r2SCAN+rVV10 predicts that a free-standing (101) slab of polar orthorhombic (Pca21) Hf0.5Zr0.5O2 with 8 cation layers (polar axis along c, alternating Hf and Zr planes, 2 OH⁻ adsorbed on the positive surface and 2 H⁺ on the negative surface per 37 Å² cell) (remark: not checked against measurements; the bare film is only metastable; it may have no barrier to the lower form; sensitive to the arrangement of H; only metastable) has a Δ(E_vac − E_VBM) relative to the bare film (bulk VBM, mean of the two faces) of -1.08 eV.
one-shot HSE06 on r2SCAN+rVV10 orbitals and geometries predicts that an isolated slab with 8 metal-atom layers built from bulk P21/c ZrO2 in the (-101) orientation (35 Å² surface cell, 5 H2O added to each of the top and bottom faces) (remark: not checked against measurements; some molecules are loosely bound and turn easily; sensitive to the arrangement of H) has a Δ(E_vac − E_VBM) relative to the bare film (bulk VBM, mean of the two faces) of -0.59 eV.